Computed values

crystal; symmetry; method; remark; result; lab value
Cu2Sc2O5; Pna2_1; r²SCAN+U; -; "maximum local magnetic moment 0.67 μ_B; magnetization 0.00 T; magnetic energy difference ΔE = E_other − E_FM (lowest-energy other order) -1 meV per magnetic atom"; -
Sr8Cu7ZnF32; Immm; r²SCAN+U; the magnetic order is undecided; "maximum local magnetic moment 0.79 μ_B; magnetization 0.02 T; magnetic energy difference ΔE = E_other − E_FM (lowest-energy other order) -1 meV per magnetic atom"; -
Zr3FeN; Cmcm; DFT-r2SCAN; -; "maximum local magnetic moment 2.10 μ_B; magnetization 0.00 T; abs(P(E_F)) 0.00 %; magnetic energy difference ΔE = E_other − E_FM (lowest-energy other order) -73 meV per magnetic atom"; -
ZnMnF6; Fm-3m; DFT-HSE06; -; "maximum local magnetic moment 2.50 μ_B; magnetization 0.00 T; magnetic energy difference ΔE = E_other − E_FM (lowest-energy other order) -2 meV per magnetic atom"; ZnMnF6 (LiSbF6 type, R-3): saturation moment per atom 0.359 μB (4.2 K, magnetization vs 1/H)
brannerite-type MnV2O6; C2/m; r²SCAN+U; the magnetic order is undecided; "maximum local magnetic moment 4.10 μ_B; magnetization 0.57 T; magnetic energy difference ΔE = E_other − E_FM (lowest-energy other order) 0.0 meV per magnetic atom"; -
Cd8Zn3PdTe12; P1; r²SCAN+rVV10; -; "maximum local magnetic moment 0.60 μ_B; magnetization 0.00 T; magnetic energy difference ΔE = E_other − E_FM (lowest-energy other order) -55 meV per magnetic atom"; -
Ca16PtSi7O32; Cm; DFT-r2SCAN; -; "maximum local magnetic moment 0.56 μ_B; magnetization 0.03 T"; -
SrCrHO2; P4/mmm; DFT-r2SCAN; -; "maximum local magnetic moment 2.11 μ_B; magnetization 0.00 T; magnetic energy difference ΔE = E_other − E_FM (lowest-energy other order) -186 meV per magnetic atom"; -
KCaFe4P4; P4/mmm; DFT-r2SCAN; -; "maximum local magnetic moment 2.17 μ_B; magnetization 0.00 T; abs(P(E_F)) 0.00 %; magnetic energy difference ΔE = E_other − E_FM (lowest-energy other order) -92 meV per magnetic atom"; -
Mn4Fe2Ga3; P-3m1; DFT-r2SCAN; -; "maximum local magnetic moment 3.47 μ_B; abs(P(E_F)) 36 %; magnetic energy difference ΔE = E_other − E_FM (lowest-energy other order) 19 meV per magnetic atom"; -
Cs2K2Au; P4/mmm; DFT-r2SCAN; the magnetic order is undecided; "maximum local magnetic moment 0.02 μ_B; magnetization 0.01 T; abs(P(E_F)) 20 %"; -
Ac2ZnIn; Fm-3m; DFT-r2SCAN; the magnetic order is undecided; "maximum local magnetic moment 0.08 μ_B; magnetization 0.04 T; abs(P(E_F)) 1 %; magnetic energy difference ΔE = E_other − E_FM (lowest-energy other order) 1 meV per magnetic atom"; -